First-principles data

Formula	Symmetry	Theory	Cell volume per atom [Å^3/atom]
Hf₂NbAl	#63	OFR2	19.0